First-principles data

With DFT (PBE), we obtain for HfNbAlC (P-3m1, no. 164) a D(E) averaged from about 0.2 eV below to about 0.2 eV above E_F of 0.317 states/eV per atom.
Calculations on SbBiCl4I4 (Pmmm, no. 47) with PBE+D3(BJ) yield a D(E) averaged from about 0.2 eV below to about 0.2 eV above E_F of 0.628 states/eV per atom.
With r²SCAN+rVV10, we obtain for Sr2ZrLaO6 (Fm-3m, no. 225) a D(E) averaged from about 0.2 eV below to about 0.2 eV above E_F of 0.684 states/eV per atom.
Calculations on Sn6O (P-31m, no. 162) with DFT-LDA yield a D(E) averaged from about 0.2 eV below to about 0.2 eV above E_F of 0.542 states/eV per atom.
Calculations on Ta2Nb3C5 (P-6m2, no. 187) (fixed Ta2Nb3N5 cell) with DFT (PBEsol) yield a D(E) averaged from about 0.2 eV below to about 0.2 eV above E_F of 0.728 states/eV per atom.
Calculations on ZrTaSi4 (F222, no. 22) (+1% strain applied along the [001] axis) with DFT (PBEsol) yield a D(E) averaged from about 0.2 eV below to about 0.2 eV above E_F of 0.226 states/eV per atom, an E_strained − E_unstrained of 1.689 meV atom⁻¹ and a uniaxial stress σ (positive in tension) of 3.661 GPa.
With DFT (PBEsol), we obtain for Ta3Mn3Al2 (R3m) (remark: doubtful) a D(E) averaged from about 0.2 eV below to about 0.2 eV above E_F of 0.961 states/eV per atom, a DOS spin polarization near E_F of -16.16 % and a highest spin moment of any atom of 1.418 μB.
Calculations on CrMoN2 (Pmm2, no. 25) (biaxially strained by +2% in the (001) plane, cell otherwise fixed) with DFT (PBE) yield a D(E) averaged from about 0.2 eV below to about 0.2 eV above E_F of 0.702 states/eV per atom, a mean Fermi velocity ⟨v_F⟩ of 3.252 10⁵ m/s, an E_strained − E_unstrained of 18.88 meV atom⁻¹ and an average in-plane normal stress (+ tensile, − compressive) of 15.99 GPa.
With LDA (VWN), we obtain for MoZr4N5 (Immm, no. 71) a D(E) averaged from about 0.2 eV below to about 0.2 eV above E_F of 0.442 states/eV per atom.
Calculations on BiGaO2Te (I4mm) with DFT (PBE) yield a D(E) averaged from about 0.2 eV below to about 0.2 eV above E_F of 0.212 states/eV per atom.
With DFT-LDA, we obtain for RuSi2 (Fm-3m) a D(E) averaged from about 0.2 eV below to about 0.2 eV above E_F of 0.751 states/eV per atom and a mean Fermi velocity ⟨v_F⟩ of 5.523 10⁵ m/s.
With PW91, we obtain for Ba2SbTaO6 (P4/mmm) (at 8 GPa) (remark: doubtful) a D(E) averaged from about 0.2 eV below to about 0.2 eV above E_F of 0.130 states/eV per atom.